DFT results

4H-polytype SiC, (000-1) surface with bilayer steps, remaining dangling bonds terminated by H, reaction Cl* + H* → HCl(g) (recombinative desorption) at an atom of a step's edge and a top atom bonded to it (Si-Cl and C-H), 2.62 nm² surface cell by r2SCAN+rVV10 (remark: the saddle may be that of another motion) -> ZPVE correction to the activation barrier -0.14 eV
Ge(111)-H surface, reaction Si3H8(g) + H* → Si2H5* + SiH4(g) (exchange with a surface group; the molecule's Si atom gives one of its own H atoms to the leaving group, and takes the surface's) at a surface Ge atom, 1.25 nm² surface cell by r2SCAN+rVV10 -> zero-point vibrational energy (ZPVE) correction to the barrier height, measured from the adsorbed state -0.03 eV, ΔZPE of the transition state relative to the separated reactants -0.01 eV, ZPE shift of the initial-state adsorption energy (before reaction) 0.02 eV, ZPE(separated products) − ZPE(separated reactants) 0.00 eV
clean AlN(0001) (2×2) Al-adatom surface, reaction H2(g) → H* + H* (dissociative adsorption; H goes to the Al rest atom and H to the Al adatom) at an adatom and the nearest rest atom (bare Al and bare Al), 1.00 nm² supercell by r2SCAN+rVV10 -> ΔZPE (adsorbed reactants → transition state) -0.09 eV, zero-point energy of the transition state relative to that of the isolated reactants 0.04 eV, ZPE(adsorbed pre-reaction complex) − ZPE(separated reactants) 0.13 eV, zero-point correction to the reaction energy (from the separated reactants to the product) 0.14 eV
α-cristobalite SiO2(101) surface with 4.9 single silanol groups/nm², reaction O-H* + GeMe4 → O-GeMe3* + CH4 (first ligand exchange), 1.63 nm² supercell by r2SCAN+rVV10 -> ΔZPE (adsorbed reactants → transition state) -0.02 eV, zero-point energy of the transition state relative to that of the isolated reactants -0.01 eV, ZPE(adsorbed pre-reaction complex) − ZPE(separated reactants) 0.01 eV, ZPE contribution to ΔE_rxn (separated products relative to separated reactants) -0.01 eV
β-Si3N4(0001) (OH: 6.0 nm⁻², NH: 6.0 nm⁻²), etch step (*N)2(*NH)SiF + HF(g) + HF(g) → (*N)2SiF2···*NH2 + HF(g) (HF adding across the Si-N back bond (to *NH), with a second HF as the proton's relay), 1.50 nm² surface cell by r2SCAN+rVV10 (remark: the surface is metastable, as it has a lower form) -> ZPE correction to Ea (adsorbed state → TS) 0.04 eV, ZPE(TS) − ZPE(separated reactants) 0.19 eV, ZPE correction to the coadsorption energy of both molecules before reaction 0.14 eV, ΔE_ZPE (separated reactants → separated products) 0.15 eV
clean Si(001)-2×1, reaction Si2H6(g) → Si2H5* + H* (dissociative adsorption) at neighbouring atoms of two dimers in one row (bare Ge and bare Ge), 2.36 nm² cell by r2SCAN+rVV10 -> zero-point vibrational energy (ZPVE) correction to the barrier height, measured from the adsorbed state -0.08 eV, ΔZPE of the transition state relative to the separated reactants -0.06 eV, ZPE shift of the initial-state adsorption energy (before reaction) 0.02 eV
otherwise H-covered Si(110), reaction SiH3Cl(g) → SiH3* + Cl* (dissociative adsorption) at two top atoms that surface each other across a trough (bare Si and bare Si), 1.25 nm² cell by r2SCAN+rVV10 -> zero-point vibrational energy (ZPVE) correction to the barrier height, measured from the adsorbed state -0.03 eV, ΔZPE of the transition state relative to the separated reactants -0.02 eV, ZPE shift of the initial-state adsorption energy (before reaction) 0.01 eV, zero-point vibrational energy (ZPVE) correction to the reaction energy of the product relative to the separated reactants 0.04 eV
H-covered 2×2 InP(001) surface, reaction Mg(C5H5)2(g) + H* → MgC5H5* + C5H6(g) (exchange with a surface group; the molecule's C atom bonds to the surface group's H atom, and the rest of the molecule stays on the surface) at a surface P atom, one H adsorbed on each dimer, 1.39 nm² slab cell by r2SCAN+rVV10 -> zero-point vibrational energy (ZPVE) correction to the barrier height, measured from the adsorbed state -0.08 eV, ΔZPE of the transition state relative to the separated reactants -0.09 eV, ZPE shift of the initial-state adsorption energy (before reaction) -0.01 eV, ZPE(separated products) − ZPE(separated reactants) 0.03 eV
Si(001)-(2×1)-H surface, one As atom located just below the surface reaction site, reaction H* + H* → H2(g) (recombinative desorption) at the two atoms of one dimer (Si-H and Si-H), 2.36 nm² surface cell by r2SCAN+rVV10 -> ZPVE correction to the activation barrier -0.16 eV
fluorinated (-111) surface of monoclinic HfO2 with 18.3 F atoms per nm², ligand transfer F* + BBr3 → Br* + BFBr2, which hands Br to a top Hf atom (originally bonded to 5 F and 3 O), 1.31 nm² surface cell by r2SCAN+rVV10 (remark: the starting site has a lower form; the surface is metastable, as it has a lower form) -> ΔZPE of activation from the adsorbed state 0.00 eV, zero-point correction to the apparent activation barrier, measured from the separated reactants 0.01 eV, zero-point energy change upon adsorption prior to reaction 0.01 eV
clean GaN(0001)-2×2 with Ga adatoms, reaction H2(g) → H* + H* (dissociative adsorption; H goes to the Ga adatom and H to the Ga rest atom) at an adatom and the nearest rest atom (bare Ga and bare Ga), 1.05 nm² cell by r2SCAN+rVV10 -> zero-point vibrational energy (ZPVE) correction to the barrier height, measured from the adsorbed state -0.07 eV, ΔZPE of the transition state relative to the separated reactants 0.02 eV, ZPE shift of the initial-state adsorption energy (before reaction) 0.10 eV, zero-point vibrational energy (ZPVE) correction to the reaction energy of the product relative to the separated reactants 0.12 eV
α-Al2O3(0001), hydroxylated, 15.3 bridging OH groups/nm², reaction O-H* + SiMe3(NC4H8) → O-SiMe3* + pyrrolidine (first ligand exchange), 1.37 nm² surface cell by r2SCAN+rVV10 -> zero-point vibrational energy (ZPVE) correction to the barrier height, measured from the adsorbed state 0.00 eV, ΔZPE of the transition state relative to the separated reactants -0.01 eV, ZPE shift of the initial-state adsorption energy (before reaction) -0.01 eV, ZPE(separated products) − ZPE(separated reactants) 0.02 eV